1. cubic K4CuZn3F12 (Im-3m): r2SCAN nearest neighbours (Cu–F) 2.02 Å, nearest neighbours (Zn–F) 2.02 Å, nearest neighbours (K–F) 2.86 Å
2. monoclinic NiPu2O8 (C2/m): r2SCAN nearest neighbours (Pu–O) 1.85 Å, nearest neighbours (Ni–O) 1.94 Å